one Zn atom on free-standing monolayer 1H-MoS2 with a 21.8° tilt boundary of pentagons and heptagons, with S-S bonds, at its deepest site by r²SCAN+rVV10 → distance from the sheet's mid-plane 0.98 Å, Bader charge of Zn 0.58 e, Hirshfeld atomic spin moment, Zn 0.00 μ_B, net magnetic moment (spin) 0 μ_B, shortest Zn-S distance 2.23 Å, shortest Zn-Mo distance 2.62 Å
4H-SiC(0001) with bilayer-height steps and H termination away from the reaction site, reaction SiF4(g) → SiF3* + F* (dissociative adsorption) at two neighbouring atoms of a step's edge (bare C and bare C), surface supercell of 2.62 nm² by r²SCAN+rVV10 (remark: not checked against measurements) → adsorption energy before reaction (negative if bound) -0.24 eV, energy of the product relative to the separated reactants -0.78 eV
low-density a-SiO2, one CO molecule, diffusion bottleneck of a single cell, in an Si9O9 ring, centered 2.6 Å from the closest atom of the guest-free glass, closest contact d(C–O) = 2.75 Å by r²SCAN on r²SCAN+rVV10 geometries (remark: not checked against measurements; the glass is a bond-switching model) → energy barrier for permeation from the gas phase to the highest saddle point on the most favourable path through the glass 0.11 eV, ETS − E_min for diffusion (TS: highest point of the easiest path through the glass, min: lowest-energy site) 0.19 eV
the gas-phase dissociation TiOI → TiO + I by B2GP-PLYP-D3(BJ)//ωB97X-D3(BJ) (remark: not checked against measurements) → bond dissociation energy D_0 3.33 eV